DFT results

- InGaZnO4 in the amorphous phase, O atom (bonded to 2 In, 1 Ga and 1 Zn at 1.88 to 2.17 Å), defect-free, melt-quenched sample 1: r2SCAN (remark: such values missed their lab check; a learned potential made the glass; the sign means little, as η is near 1) quadrupole coupling C_Q of ¹⁷O -1.84 MHz, field-gradient asymmetry η 0.98
- amorphous In-Ga-Zn oxide (In:Ga:Zn = 1:3:6), O atom (bonded to 1 Ga and 3 Zn at 1.91 to 2.23 Å), defect-free, quenched sample 2: HSE06 on r2SCAN geometries (remark: such values missed their lab check; a learned potential made the glass) quadrupole coupling C_Q of ¹⁷O 1.50 MHz